First-principles data

the learned potential PET-MAD, at its own relaxed structure and not DFT's run on Sn2O [#5] finished: volume in a learned potential, at its own relaxed structure = 23.36 Å³ per atom, formation energy in a learned potential, at its own relaxed structures = -0.771 eV per atom, energy above rivals in a learned potential, at its own relaxed structures = 159 meV per atom
the learned potential PET-MAD, at its own relaxed structure and not DFT's run on BSe [#10] finished: volume in a learned potential, at its own relaxed structure = 17.46 Å³ per atom, formation energy in a learned potential, at its own relaxed structures = -0.219 eV per atom, energy above rivals in a learned potential, at its own relaxed structures = 14 meV per atom
the learned potential PET-MAD, at its own relaxed structure and not DFT's run on LaAg5 [#191] finished: volume in a learned potential, at its own relaxed structure = 21.04 Å³ per atom, formation energy in a learned potential, at its own relaxed structures = -0.165 eV per atom, energy above rivals in a learned potential, at its own relaxed structures = 25 meV per atom
the learned potential PET-OMATPES, at its own relaxed structure and not DFT's run on V2P3 [#51] finished: volume in a learned potential, at its own relaxed structure = 14.45 Å³ per atom, formation energy in a learned potential, at its own relaxed structures = -0.492 eV per atom, energy above rivals in a learned potential, at its own relaxed structures = 238 meV per atom
the learned potential PET-OMATPES, at its own relaxed structure and not DFT's run on Fe3As2 [C2/m] finished: volume in a learned potential, at its own relaxed structure = 14.35 Å³ per atom, formation energy in a learned potential, at its own relaxed structures = -0.019 eV per atom, energy above rivals in a learned potential, at its own relaxed structures = 72 meV per atom